Simulation summary

Crystal; Symmetry; Method; Result
SrF3; P21/m; r²SCAN; theoretical direct band gap 2.14 eV
CuLaO3; Pnma; r2SCAN shifted to the HSE06 gap; "index of refraction for a-polarized light (589 nm) 5.01; b-axis refractive index at 589 nm 4.72; n (E ∥ c, λ = 589 nm) 5.11"
rubidium tetrachlorozincate; Pnma; r2SCAN+rVV10; average electron effective mass 0.44 m0
Y3Pt2Au; P4/mmm; r²SCAN; "Bader partial charge averaged over Y sites 1.75 e; Bader partial charge averaged over Pt sites -1.84 e; Bader partial charge averaged over Au sites -1.57 e"
In5CrHf; P4/mmm; r²SCAN; density of electronic states at εF 0.35 per eV per atom
Li2Mg2TeO6; C2/m; r2SCAN with spin–orbit coupling; "hole-band spin splitting 0.00 meV; valence-band spin-splitting coefficient α 0.00 eV Å; spin-splitting energy ΔE (CB) 0.00 meV; spin-splitting parameter α of the conduction band 0.00 eV Å"
FeCaSrO4; I4mm; r2SCAN+U; "closest Fe–O contact distance 1.90 Å; closest Ca–O contact distance 2.38 Å; closest Sr–O contact distance 2.38 Å"
C14 Mg2Y; -; r²SCAN; "lightness (L*) 74; CIE a* 3; CIELAB b* -6; C* 7"